First-principles data

orthorhombic CaCl2 (Pnnm)
functional: PBEsol
static dielectric constant: 7.2
experiment: static permittivity 10.5 (deformed rutile)

NiCu3PdSc (R3m), +1.5% equibiaxial strain in (0001)
functional: PBEsol
volume: 13.2 Å³ per atom

FeNi3 (Pmmm)
functional: r2SCAN
magnetic moment: 1.26 μB per atom
experiment: Fe0.25Ni0.75 (Pm-3m): saturation moment per atom 1.22 μB (single crystal, 300 K, atomically ordered, volume magnetization)

Sn3TiS4Se4 (Pm), -1.5% uniaxial deformation along [010]
functional: rev-vdW-DF2
volume: 23.9 Å³ per atom

AlCu6Ti5 (Immm), +1.6% equibiaxial strain in (010)
functional: PBEsol
calculated band gap: 0.00 eV

Al3Rh2Ni (P-3m1)
functional: PBEsol
density of states within about 0.2 eV of the Fermi level: 0.610 states/eV per atom

Sn4AgPd (P4/mmm)
functional: HSE06
formation energy: -0.16 eV per atom

tetragonal CaSi2
functional: r2SCAN
density of states within about 0.2 eV of the Fermi level: 0.248 states/eV per atom

ordered GeHf0.5Zr0.5O3 (Pm)
functional: PBEsol
volume: 14.0 Å³ per atom

W3CrTa4N4 (I4mm), +3% (001) biaxial strain, out-of-plane dimension fixed
functional: LDA
density of states within about 0.4 eV of the Fermi level: 0.338 states/eV per atom

rock-salt YN (Fm-3m)
functional: PBEsol
bulk modulus: 171 GPa

AlWO4 (C2/m), -1.2% equibiaxial strain in (001)
functional: v2-sregTM
remark: doubtful
hole mass (harmonic mean over directions): 4.732 m_e